r2SCAN predicts that an iodine dopant on a selenium site (site 1 of 6) in triclinic Cs$_2$ZnP$_2$Se$_6$ in P$\bar{1}$ (substitution level 1/24) (remark: doubtful: it includes the strain energy of another functional's geometry) has a substitution energy of 0.26 eV.
SevenNet-0 (machine-learned potential) predicts that Hf substituting for Sc in L12 ScIr3 in Pm-3m (1 in 8) has a substitution energy of -0.81 eV.